Computed values

- monoclinic Se8SnV2Zr (P2/m, No. 10), Ta replacing vanadium (Ta_V) (site 1 of 2), 1 in every 4 substituted: HSEsol net spin moment of the cell 4.048 μB, largest spin moment on one atom 1.940 μB
- barite (BaO4S), Cs replacing Ba (Cs_Ba), 1 in every 8 substituted: r2SCAN meta-GGA net spin moment of the cell 1 μB, largest spin moment on one atom 0.098 μB
- titanite-type CaGe2O5 (C2/c, No. 15), P replacing O (P_O) (site 1 of 3), 1 in every 20 substituted: DFT (PBEsol) net spin moment of the cell 1 μB, largest spin moment on one atom 0.429 μB
- orthorhombic CoGeTe (Pbca, No. 61), neutral Te antisite on the Ge site (Te_Ge), 24-atom supercell: DFT-LDA (remark: doubtful) net spin moment of the cell 0.001 μB
- K2CdSnS4 (C2), neutral K interstitial, 32-atom cell: BEEF-vdW (remark: doubtful: the moment doesn't fit the electron count, so bands are partly filled on this k-mesh) net spin moment of the cell 0.749 μB, largest spin moment on one atom 0.161 μB
- rhombohedral Sb2Se2Te (R-3m, No. 166), Pt replacing Sb (Pt_Sb), 1 in every 26 substituted: rVV10 (remark: doubtful) net spin moment of the cell 0.497 μB, largest spin moment on one atom 0.115 μB
- Mg5Zn3O8 (F222), neutral Mg vacancy (site 1 of 3), 32-atom cell: DFT (PBEsol) (remark: doubtful: the moment doesn't fit the electron count, so bands are partly filled on this k-mesh) net spin moment of the cell 1.53 μB, largest spin moment on one atom 0.213 μB
- orthorhombic BeSiN2 (Pna21), Co substituting for Be, 1 in 8: r2SCAN+rVV10 net spin moment of the cell 3 μB, largest spin moment on one atom 2.336 μB
- spinel Co2O4Zn, neutral Zn-site vacancy (V_Zn), 28-atom supercell: r2SCAN+rVV10 net spin moment of the cell 2 μB, largest spin moment on one atom 0.237 μB
- orthorhombic B3CsH8 (Cmcm, No. 63), C replacing B (C_B) (5-fold site), 1 in every 18 substituted: TASK net spin moment of the cell 1.006 μB, largest spin moment on one atom 0.273 μB
- Ga4Al2N5P (Cm), C substituting for P, 1 in 6: optPBE-vdW (remark: doubtful) net spin moment of the cell 0.335 μB, largest spin moment on one atom 0.075 μB
- chalcopyrite As2MgSi, Cu replacing Mg (Cu_Mg), 1 in every 16 substituted: r2SCAN meta-GGA net spin moment of the cell 0.968 μB, largest spin moment on one atom 0.222 μB
- monoclinic Cu2KP2Rb3 (Pm, No. 6), Ba replacing K (Ba_K), 1 in every 6 substituted: BEEF-vdW (remark: doubtful) net spin moment of the cell 0.249 μB, largest spin moment on one atom 0.012 μB
- pseudobrookite MgO5Ti2, Ta replacing Ti (Ta_Ti), 1 in every 12 substituted: DFT (PBEsol) (remark: doubtful) net spin moment of the cell 0.482 μB, largest spin moment on one atom 0.040 μB
- cubic AlSb, Li replacing Al (Li_Al), 1 in every 27 substituted: r2SCAN+rVV10 (remark: doubtful: the moment doesn't fit the electron count, so bands are partly filled on this k-mesh) net spin moment of the cell 1.25 μB, largest spin moment on one atom 0.097 μB
- rhombohedral Ag3S3SeV (R3m, No. 160), neutral interstitial vanadium, 32-atom supercell: r2SCAN meta-GGA net spin moment of the cell 5.004 μB, largest spin moment on one atom 2.492 μB